We ran HSE06 on Sc$_{3}$GaAl$_{2}$P$_{6}$ [C222, orthorhombic] and found that its average distance between Sc and its 4 nearest neighbours is 2.660 angstrom.